Simulation summary

Mg2ZnHgSe4 (No. 8)
functional: DFT (LDA)
remark: doubtful: it includes the strain energy of another functional's geometry
energy of mixing from MgHgSe2 and MgZnSe2 in the Cm structure: 5.499 meV/atom